Calculated properties

ωB97X-D3(BJ) predicts that the transition state of the gas-phase ligand exchange WH3Cl2 + AlH3 → WH4Cl + AlH2Cl (doublet path, step 1 of 2) has a r_W–Cl (bond cleaved in the reaction) of 3.43 Å, a Mayer bond index of the W-Cl bond that the reaction cleaves of 0.08, a r_Al–H (bond cleaved in the reaction) of 1.79 Å, a Mayer bond index of the Al-H bond that the reaction cleaves of 0.36, a W-H bond distance (bond that forms during the reaction) of 1.78 Å and a Mayer bond index of the W-H bond that the reaction creates of 0.60.